Simulation summary

Within r2SCAN, the Pt_{Hf}× defect in trigonal Mg2HfPt3 (P-3m1) (36-atom cell, chemical potentials of the pure elements) is found to have a formation energy of 2.01 eV.
Within r2SCAN, the Pt_{Sc}× defect (14-fold site) in rhombohedral Sc4Pt2PdAg (R-3m) (32-atom cell, chemical potentials of the pure elements) is found to have a formation energy of 0.29 eV.
Within SOGGA, a neutral Mg interstitial in SrMg4AgZn2 (R-3m) (32-atom cell, from the pure elements) (remark: doubtful: it includes the strain energy of another functional's geometry) is found to have a formation energy of 0.50 eV.
Within PBEsol, the V_{In}× defect (site 5 of 7) in orthorhombic In7P3As3Sb (Imm2) (28-atom cell, chemical potentials of the pure elements) is found to have a formation energy of 3.77 eV.
Within r2SCAN+D3(BJ)-ATM, a neutral As vacancy (site 4 of 6) in InAl3PAs3 (P3m1) (48-atom cell, from the pure elements) (remark: doubtful: it includes the strain energy of another functional's geometry) is found to have a formation energy of 4.68 eV.
The Y_{Zn}× defect in cubic YIrZn4 (F-43m) (24-atom cell, chemical potentials of the pure elements) was studied in r2SCAN, where its formation energy equals 3.52 eV.
Within r2SCAN, a neutral H interstitial in rock-salt ZrN (Fm-3m) (32-atom cell, N-rich) is found to have a formation energy of 1.38 eV.
Within LDA, the V_{As}× defect in monoclinic MoPAs (C2/m) (36-atom cell, chemical potentials of the pure elements) (remark: doubtful: it includes the strain energy of another functional's geometry) is found to have a formation energy of 2.51 eV.
The Vac_{O}× defect (next to 1 Nb) in tetragonal NbVO5 (P4/nmm) (28-atom cell, chemical potentials of the pure elements) was studied in PBEsol, where its formation energy equals 4.25 eV.
The V_{Ge}× defect in tetragonal LaZrGe (I4/mmm) (30-atom cell, chemical potentials of the pure elements) was studied in r2SCAN, where its formation energy equals 3.52 eV.
Within MACE-MPA-0+D3(BJ) (machine-learned potential), the Sb_{Ga}× defect (site 2 of 3) in monoclinic ordered In0.4Ga0.6As0.2Sb0.8 (Cm) (30-atom cell, chemical potentials of the pure elements) is found to have a formation energy of 1.17 eV.
Within HSE06, the V_{Sb}× defect (site 3 of 7) in triclinic InGa6Sb7 (P1) (28-atom cell, chemical potentials of the pure elements) (remark: doubtful: it includes the strain energy of another functional's geometry) is found to have a formation energy of 3.25 eV.